According to DFT-r2SCAN, a substitutional Re impurity in c-Si (net spin 1 μB at charge 0 and 0 μB at charge -1) (remark: this method missed its lab check) has a transition level ε(0/-) measured from the VBM of 0.21 eV and a transition level ε(0/-) measured down from the CBM of 0.56 eV. Experimentally, Si (Fd-3m) has a defect level below the conduction band of 0.07 eV (single crystal, for Re, acceptor, DLTS). According to DFT-HSE06, C on O's site in hexagonal La2O3 (space group P-3m1) (in its lowest form at each charge) (remark: not checked against measurements) has a transition level ε(-/2-) measured from the VBM of 3.64 eV, a pressure coefficient of ε(-1/-2) − E_V of 24 meV/GPa and a shift per unit pressure of the (-1/-2) trap depth measured from the conduction band edge, E_C − E_T of -19 meV/GPa.